Crystal  Symmetry  Method  Formation energy per atom [eV atom⁻¹]
C10H10Br2N2Pd  No. 12  rVV10  -0.17